DFT results

Formula; Case; Theory; Remark; Result
ZnEt2 adsorbed on Ru(0001), with a quarter layer of O in hcp hollows (2×2); molecularly adsorbed at 0.57 per nm²; vdW-DF2; "not checked against measurements; at best metastable, as a reacted form is lower in r2SCAN+rVV10"; electronic adsorption energy ΔE_ads, exothermic negative -0.81 eV
two H trapped at one O vacancy in amorphous In–Ga–O with an In:Ga cation ratio of 3:1; average over sites; DD-PBE0; "a learned potential made the glass; not checked against measurements; in r2SCAN it would probably ionise first at some sites; a larger cell would probably lower r2SCAN's barrier at most sites"; lowest single-step barrier from two metal-bound H atoms to one metal-bound H and a hydroxyl in charge state 0 1.18 eV
amorphous multicomponent oxide with In, Ga and Zn cations in a mole ratio of 5:1:3; "In atom (neighbours O at 2.04, 2.04, 2.08 and 2.08 Å; nearest metal Zn at 3.22 Å; 2.37 Å from the defect) at an O vacancy (charge +2; the missing O was bonded to 4 In; nearest metals In at 2.2 Å, In at 2.4 Å, In at 2.4 Å, In at 2.4 Å and Zn at 3.6 Å)"; r²SCAN; "such values missed their lab check, which had only other elements; a learned potential made the glass"; "¹¹⁵In NMR quadrupolar coupling parameter C_Q 233 MHz; electric field gradient asymmetry parameter 0.57"
4H-SiC; Va_Si center, quasi-cubic Si site, spin moment 2 μB in charge state -2 and 1 μB in charge state -3; DD-r²SCAN; -; "triple acceptor level (2−/3−) above Ev 2.87 eV; triple acceptor level (2−/3−) below Ec 0.63 eV"